DFT results

Calculations on an O atom (bonded to 3 In; to 4 In without the defect; 2.03 Å from the defect) at an O vacancy (charge +2; the missing O was bonded to 3 In; nearest metals In at 2.1 Å, In at 2.5 Å, In at 3.3 Å, In at 3.4 Å and In at 3.5 Å) in amorphous-phase In₂O₃ with r²SCAN (remark: not checked against measurements; a learned potential made the glass; includes a lasting rearrangement of the glass; without the cell's charged background, about 0.2 eV higher per unit of positive charge; with the core hole its sign may differ) yield an initial-state oxygen 1s core-electron binding energy minus its mean value in the film without defects of 0.30 eV and a ΔE_B(O 1s, initial state) with respect to the same site in the defect-free cell of 0.24 eV.